Computed values

the dissociation of AlH⁺ into Al and H⁺ in the gas phase was studied in ωB97M-V//ωB97X-D3(BJ) (remark: not checked against measurements), where its dissociation energy at 0 K equals 8.37 eV.
the gas-phase dissociation Ta(O)Me⁻ → TaO⁻ + CH3 was studied in ωB97M-V//ωB97X-D3(BJ) (remark: not checked against measurements), where its dissociation energy at 0 K equals 3.06 eV.
the dissociation of gaseous GeOF2⁺ into GeF2 and O⁺ was studied in ωB97M-V//ωB97X-D3(BJ) (remark: not checked against measurements), where its dissociation energy at 0 K equals 5.14 eV.
the gas-phase dissociation YH2(OH)⁺ (rearranged) → YH2⁺ + OH was studied in ωB97M-V//ωB97X-D3(BJ) (remark: not checked against measurements), where its dissociation energy at 0 K equals 4.65 eV.